compound; space group; system; functional; remark; result
Mg6SeTe5; R3; +1% biaxial strain in the (10-10) plane; r²SCAN; -; calculated VBM–CBM gap 2.8 eV
Cu2WBr6; R-3; -; GGA-PBEsol; doubtful: a missing or small moment may come from starting with too little spin, or none; net magnetic moment μ 0.0 μ_B/atom
Ga4PSb3; Cm; -; GGA-PBEsol; without LO-TO splitting; maximum zone-center phonon frequency (no LO-TO splitting) 317 cm⁻¹
BaMgPd2; R-3m; -; r2SCAN+rVV10+SOC; -; "electronic DOS in a window of about ±0.2 eV centered on the Fermi energy 0.399 states/eV per atom; avg. Fermi velocity vF 5.447 10⁵ m/s"
Cs3K2LiSb2; R-3m; -; r²SCAN; without LO-TO splitting; maximum zone-center phonon frequency (no LO-TO splitting) 455 cm⁻¹
CoPtH6; R-3; -; mBEEF; -; heat of formation 0.2 eV atom⁻¹
Al5N2As3; I-4m2; -; r²SCAN; -; atomic volume 17 Å^3/atom
CsLiS; P4/nmm; -; AM05; -; atomic volume 26 Å^3/atom
tetragonal LiYO2; -; -; mBEEF; doubtful; hole effective mass mh* harmonically averaged over directions 0.992 m_0
Mg2CdTe3; Cmc2_1; -; r²SCAN; -; "mean electronic dielectric constant ε∞ 5.595; orientationally averaged refractive index in the long-wavelength limit 2.365"
MgCd4ZnS6; P3m1; -; GGA-PBEsol; -; "C13 45.30 GPa; C33 104.2 GPa; C44 16.08 GPa; Hill-averaged Poisson ratio 0.363; aggregate compressional wave velocity VP 4.486 km s⁻¹; isotropic aggregate VS 2.079 km s⁻¹"
CsSnTe2S; P1; -; GGA-PBEsol; -; B0 15 GPa